First-principles data

Crystal; Space group; Method; Result
Ga3 Ho1 Ru1; Pm3̄m; r²SCAN; "interband imaginary permittivity ε″ at 0.5 eV 43; interband imaginary permittivity ε″ at 0.75 eV 24; interband imaginary permittivity ε″ at 1 eV 17; interband imaginary permittivity ε″ at 1.25 eV 18; interband imaginary permittivity ε″ at 1.5 eV 23; interband imaginary permittivity ε″ at 2 eV 23"
La2Pt4P3; I-4m2; r²SCAN; "main component Vzz of the EFG tensor at La 3.81 ×10²¹ V/m²; EFG asymmetry parameter η at the La site 0.52; magnitude of the La quadrupole coupling constant 19.0 MHz; highest-frequency La NQR line 3.96 MHz"
Cr1 F5 Fe1; P1̄; r2SCAN+U; hole effective mass along [110] 6.0 m_0
Rb4CuF7; C2/m; r²SCAN; "E_above_hull 62 meV per atom; E_coh 3.63 eV per atom; density ρ 3.82 g/cm³"
C16H10Cl2N2O4; P21/c; r2SCAN+rVV10 shifted to the HSE06 gap; "refractive index for 589 nm light polarised parallel to the a-axis 0.34; refractive index at 589 nm for light polarized along b 1.78; index of refraction at 589 nm for light polarized perpendicular to the ab-plane 2.39"
As1 Ba4 Bi1 Cl2; P2/m; r2SCAN+rVV10 shifted to the HSE06 gap; "calculated onset–gap separation (E_onset − E_gap) 0.11 eV; direct absorption edge (α = 10 μm⁻¹) 1.94 eV; α_direct at λ = 589 nm 12 per μm; ideal solar conversion efficiency of a 0.5 micron thick PV cell without phonon-assisted absorption 29.6 %"
Ag1 S2 Se1 Y4; P2/m; r²SCAN; ρλ along the worst axis 23.2 ×10⁻¹⁶ Ω m²
Ba1 Co4 La8; I4/m; r²SCAN; "Ba 5d contribution to N(EF) in states per eV per Ba atom 1.15; La 5d contribution to N(EF) in states per eV per La atom 0.70; La 4f contribution to N(EF) in states per eV per La atom 0.067; Co 3d contribution to N(EF) in states per eV per Co atom 0.22"
K3TmV2O8; P-3m1; r²SCAN; "closest V–O contact distance 1.64 Å; closest Tm–O contact distance 2.20 Å; closest K–O contact distance 2.55 Å"
C1 Ge1 Sc2 Y1; P4/mmm; r²SCAN; "σ_abs/V for a small spherical nanoparticle in water at λ = 400–700 nm 12 μm²/μm³; σ_abs/V for a small spherical nanoparticle in water at λ = 700–1350 nm 4.8 μm²/μm³"
NaHSO4; P21/c; r²SCAN; "electron effective mass for density of states calculations 0.55 m_0; effective density of states in the conduction band at 300 K 1e+19 per cm³; splitting between the lowest and second-lowest conduction bands 1.63 eV; hole effective mass mp* 19 m_0; DOS effective mass m*_DOS (holes) 23 m_0; valence band effective density of states Nv at 300 K 2.7e+21 per cm³"
KNaOsF6; P312; r²SCAN; on-site magnetic moment m_Os 1.01 μB
Al1 Fe2 Ni5; I4/mmm; r²SCAN; "σ_abs/V for a small spherical nanoparticle in water at λ = 400–700 nm 15 μm²/μm³; σ_abs/V for a small spherical nanoparticle in water at λ = 700–1350 nm 4.3 μm²/μm³"
As2 Mg1 Ni1 O7; P2₁/c; r2SCAN+U; "per-atom electron population of the occupied O(2p) states 5.1; centre of gravity of the occupied O 2p states with respect to the top of the valence band -2.75 eV"
ordered CoGa₀.₂Al₀.₈; P4/mmm; r²SCAN; cell volume per atom 11.4 Å^3/atom
Al1 Ru3 Sc2; Cmmm; r²SCAN; "position of the reflectivity dip 560 nm; R at the reflectance dip 33 %"
C₂₆H₂₀N₂O₄S₄; P1̄; r2SCAN with spin–orbit coupling; "valence-band spin splitting 0.00 meV; valence-band spin-splitting constant 0.00 eV Å; spin splitting ΔCB 0.00 meV; spin-splitting strength α in the conduction band 0.00 eV Å"
CaLaSe2; I41/amd; r2SCAN+rVV10; "average net Bader charge per Ca atom 1.45 e; average net Bader charge per La atom 1.59 e; average net Bader charge per Se atom -1.52 e"
ordered BiTe₀.₅S₂.₅; Cmcm; r2SCAN+rVV10; "per-atom electron population of the occupied S(3p) states 4.6; centre of gravity of the occupied S 3p states with respect to the top of the valence band -2.11 eV"
Hf2 In1 Pd9; P4/mmm; r²SCAN; "interband imaginary permittivity ε″ at 3 eV 18; interband imaginary permittivity ε″ at 5 eV 7.6"
Ba1 Ir2; P6/mmm; r²SCAN; "interband imaginary permittivity ε″ at 0.5 eV 20; interband imaginary permittivity ε″ at 0.75 eV 13; interband imaginary permittivity ε″ at 1 eV 10; interband imaginary permittivity ε″ at 1.25 eV 11; interband imaginary permittivity ε″ at 1.5 eV 12; interband imaginary permittivity ε″ at 2 eV 16"
Cs3SbTe4; I-43m; r2SCAN+rVV10; "closest Sb–Te contact distance 2.75 Å; closest Cs–Te contact distance 3.70 Å"
BiCrIrO6; P42nm; r2SCAN+U; "ρλ along the worst axis 244 ×10⁻¹⁶ Ω m²; current spin polarisation P -19 %"
Ir1 La2 Rh3 Si4; P4̄m2; r²SCAN; cell volume per atom 17.6 Å^3/atom